According to r²SCAN, Sr2AuRhO6 in C2/m has an electrons per atom (filled shells, Au 5d) of 8.7, a band centre from the valence band top (filled shells, Au 5d) of -4.73 eV, an electrons per atom (filled shells, Rh 4d) of 6.7, a band centre from the valence band top (filled shells, Rh 4d) of -4.18 eV, an electrons per atom (filled shells, O 2p) of 5.0 and a band centre from the valence band top (filled shells, O 2p) of -3.07 eV.
According to r²SCAN, Mn3Fe5 in Pmm2 has a nearest neighbours (Fe–Fe) of 2.44 Å and a nearest neighbours (Mn–Mn) of 2.50 Å.
At the r²SCAN level, Ag2Au7Zn2 in P-1 shows a field gradient Vzz (Ag) of -3.57 ×10²¹ V/m², a field gradient's asymmetry (Ag) of 0.91, a field gradient Vzz (Zn) of 4.72 ×10²¹ V/m², a field gradient's asymmetry (Zn) of 0.92, a quadrupole coupling size (Zn) of 13.9 MHz and a highest NQR line (Zn) of 3.73 MHz.
At the r²SCAN level, LaScCu2Si2 in P-3m1 (remark: metallic, and in good metals electrons carry most of the heat) shows a bulk over shear modulus of 1.56, a longitudinal sound speed of 5.80 km/s, a transverse sound speed of 3.41 km/s, a mean sound speed of 3.78 km/s, a Debye temperature of 427 K and a minimum lattice thermal conductivity of 1.0 W/(m K).